LAK on r²SCAN geometries run on amorphous In-Ga-Zn oxide (In:Ga:Zn = 2:1:2), O atom (bonded to 2 In and 1 Ga; 2.62 Å from the defect) at interstitial H (charge -1; as H on metal; nearest metals In at 1.8 Å, In at 2.2 Å, Ga at 2.7 Å, Zn at 2.8 Å and Ga at 2.9 Å) (remark: such values missed their lab check; a learned potential made the glass; usually not the lowest form at this charge) finished: ¹⁷O QCC (C_Q) = 4.57 MHz
HSE06 on r²SCAN geometries run on amorphous indium gallium oxide with an atomic In:Ga ratio of 1:5, O atom (bonded to 2 In and 2 Ga at 1.91 to 2.36 Å), non-defective cell, melt-quench realization 4 (remark: such values missed their lab check; a learned potential made the glass; the sign means little, as η is near 1) finished: ¹⁷O QCC (C_Q) = -1.65 MHz
DFT (r2SCAN) run on amorphous gallium zinc oxide with an atomic Ga:Zn ratio of 2:1, O atom (bonded to 2 Ga and 1 Zn at 1.84 to 1.98 Å), non-defective cell, melt-quench realization 4 (remark: such values missed their lab check; a learned potential made the glass) finished: ¹⁷O QCC (C_Q) = -2.04 MHz, quadrupolar asymmetry = 0.85
HSE06 on r²SCAN geometries run on amorphous indium gallium oxide with an atomic In:Ga ratio of 2:1, O atom (of a hydroxyl; neighbours Ga at 1.99 Å (which has 5 O), Ga at 2.01 Å (6 O), In at 2.31 Å (6 O); H at 1.022 Å; 1.02 Å from the defect) at interstitial H (charge +1; as a hydroxyl; nearest metals Ga at 2.4 Å, Ga at 2.4 Å, Ga at 2.4 Å, In at 2.8 Å and In at 2.9 Å) (remark: such values missed their lab check; a learned potential made the glass; the sign means little, as η is near 1) finished: ¹⁷O QCC (C_Q) = 2.96 MHz, quadrupolar asymmetry = 0.97
LAK on r²SCAN geometries run on amorphous phase of In-Ga-Zn-O with 5:1:6 cation stoichiometry, O atom (bonded to 2 In and 2 Zn; 3.10 Å from the defect) at interstitial H (charge -1; as H on metal; nearest metals Zn at 1.7 Å, In at 1.9 Å, Zn at 2.2 Å, Zn at 3.3 Å and In at 3.5 Å) (remark: such values missed their lab check; a learned potential made the glass; usually not the lowest form at this charge; the sign means little, as η is near 1) finished: ¹⁷O QCC (C_Q) = -2.64 MHz
DFT (r2SCAN) run on amorphous indium gallium oxide with an atomic In:Ga ratio of 3:1, O atom (bonded to 4 In at 2.07 to 2.25 Å), non-defective cell, melt-quench realization 6 (remark: such values missed their lab check; a learned potential made the glass) finished: ¹⁷O QCC (C_Q) = 2.83 MHz, quadrupolar asymmetry = 0.28
HSE06 on r²SCAN geometries run on amorphous indium zinc oxide with an atomic In:Zn ratio of 2:1, O atom (bonded to 3 In; to 2 In and 1 Zn without the defect; 1.90 Å from the defect) at an O vacancy (charge +2; the missing O was bonded to 3 In; nearest metals In at 2.0 Å, In at 2.0 Å, In at 2.2 Å, In at 3.4 Å and In at 3.4 Å) (remark: such values missed their lab check; a learned potential made the glass) finished: ¹⁷O QCC (C_Q) = 6.30 MHz
DFT (r2SCAN) run on Ga2O3 (amorphous), O atom (bonded to 3 Ga at 1.82 to 2.02 Å), non-defective cell, melt-quench realization 8 (remark: such values missed their lab check; a learned potential made the glass; the sign means little, as η is near 1) finished: ¹⁷O QCC (C_Q) = -4.81 MHz, quadrupolar asymmetry = 0.99
DFT (r2SCAN) run on amorphous phase of In-Ga-Zn-O with 1:2:1 cation stoichiometry, O atom (bonded to 2 Ga and 1 Zn; 2.73 Å from the defect) at an O vacancy holding one H (charge -1; as H on metal; the missing O was bonded to 2 In, 1 Ga and 1 Zn; nearest metals Zn at 1.9 Å, In at 2.3 Å, In at 2.3 Å, Ga at 2.5 Å and In at 3.4 Å) (remark: such values missed their lab check; a learned potential made the glass; it may ionize in a larger cell; metals trap two of the electrons, and in HSE06 such forms are almost never as stable as charge +1) finished: ¹⁷O QCC (C_Q) = 4.21 MHz, quadrupolar asymmetry = 0.87
HSE06 on r²SCAN geometries run on amorphous indium zinc oxide with an atomic In:Zn ratio of 1:5, O atom (bonded to 1 In and 2 Zn at 1.97 to 2.08 Å), non-defective cell, melt-quench realization 6 (remark: such values missed their lab check; a learned potential made the glass) finished: ¹⁷O QCC (C_Q) = 3.13 MHz
LAK on r²SCAN geometries run on amorphous phase of In-Ga-Zn-O with 3:1:1 cation stoichiometry, O atom (bonded to 3 In; 3.94 Å from the defect) at interstitial H (charge +1; as a hydroxyl; nearest metals In at 2.4 Å, Zn at 2.5 Å, Zn at 2.6 Å, In at 2.6 Å and In at 2.6 Å) (remark: such values missed their lab check; a learned potential made the glass) finished: ¹⁷O QCC (C_Q) = 4.45 MHz
HSE06 on r²SCAN geometries run on amorphous In-Ga-Zn oxide (In:Ga:Zn = 1:3:2), O atom (bonded to 2 Ga and 2 Zn; 2.64 Å from the defect) at interstitial H (charge -1; as H on metal; nearest metals Zn at 1.6 Å, Ga at 1.9 Å, Ga at 2.7 Å, Zn at 2.7 Å and Zn at 3.6 Å) (remark: such values missed their lab check; a learned potential made the glass; usually not the lowest form at this charge) finished: ¹⁷O QCC (C_Q) = 3.05 MHz